Calculated properties

According to DFT (r2SCAN), the (001) surface of Ni2GeSi (space group P21/m) (11.3 Å film) has a surface energy σ of 1.54 J/m². At the DFT (PBEsol) level, the (101) surface of Bi2O2Te (space group I4/mmm) (7.6 Å film) shows a surface energy σ of 0.49 J/m². According to MACE-MPA-0 (machine-learned potential), L10 NiCu(110) surface (10.5 Å thick layer) has a surface energy σ of 1.86 J/m². At the PW91 level, the (110) facet of NbP (niobium monophosphide) (space group I41md, #109) (5.9 Å thick layer) (remark: doubtful: it includes the strain energy of another functional's geometry) shows a surface energy σ of 2.14 J/m². At the MACE-MPA-0 (machine-learned potential) level, CsO3Cl(100) surface (space group Pmn21, #31) (9.8 Å thick layer) shows a surface energy σ of 0.22 J/m². At the DFT (PBEsol) level, the (010) surface of ZrGe2SiO8 (space group Cmmm) (9.6 Å film) shows a surface energy σ of 1.10 J/m². According to rSCAN, MgZnO2(010) surface (space group Cmmm, #65) (15.4 Å thick layer) (remark: doubtful: it includes the strain energy of another functional's geometry) has a surface energy σ of 3.59 J/m². At the DFT (PBE) level, TaWN2(100) surface (space group Imm2, #44) (7.3 Å thick layer) shows a surface energy σ of 2.27 J/m². According to DFT (PBE), the (10-10) surface of delta′-NbN (space group P63/mmc) (5.1 Å film) has a surface energy σ of 2.17 J/m². According to DFT (PBE), Fe5PtNi4(110) surface (space group Pmmm, #47) (6.3 Å thick layer) has a surface energy σ of 1.99 J/m². At the DFT (PBEsol) level, Cu2Al3(010) surface (space group C2/m, #12) (13.1 Å thick layer) shows a surface energy σ of 1.23 J/m². At the DFT (PBE) level, zinc-blende ZnTe(110) surface (15.3 Å thick layer) shows a surface energy σ of 0.25 J/m². In the lab, it shows a surface energy of 0.56 J/m² ((110) face, fracture energy, fracture experiments).